Simulation summary

SG4 gives Rb8K4AsP3 in Imm2 a mixing enthalpy with respect to P63/mmc Rb2KAs and P63/mmc Rb2KP of 0.694 meV/atom.